DFT results

Compound; System; Theory; Remark; Result
a free-standing (-101) film of 8 cation layers cut from monoclinic (P21/c) HfO2; with 3 × (O replaced by 2 F) on each face per 35 Å² cell; r2SCAN+rVV10; not checked against measurements; "change from the bulk in the spacing between cation layers 1 and 2 (counted from the surface, mean of both faces) 9.5 %; change from the bulk in the spacing between cation layers 2 and 3 (counted from the surface, mean of both faces) 2.4 %; change from the bulk in the spacing between cation layers 3 and 4 (counted from the surface, mean of both faces) -0.8 %; change from the bulk in the spacing between cation layers 4 and 5 (counted from the surface, mean of both faces) -0.7 %"
free-standing (011) slab of polar orthorhombic (Pca21) ZrO2 with 8 cation layers; polar axis c, at -3% biaxial strain, with 1 × (OH⁻ added on the positive face and H⁺ added on the negative face) per 36 Å² cell; r2SCAN+rVV10; "not checked against measurements; it may have no barrier to the lower form; only metastable"; "change from the bulk in the spacing between cation layers 1 and 2 (counted from the polarization's positive face) -20.0 %; change from the bulk in the spacing between cation layers 2 and 3 (counted from the polarization's positive face) 8.9 %; change from the bulk in the spacing between cation layers 3 and 4 (counted from the polarization's positive face) -2.6 %; change from the bulk in the spacing between cation layers 4 and 5 (counted from the polarization's positive face) 3.1 %; change from the bulk in the spacing between cation layers 5 and 6 (counted from the polarization's positive face) -0.7 %; change from the bulk in the spacing between cation layers 6 and 7 (counted from the polarization's positive face) 13.8 %"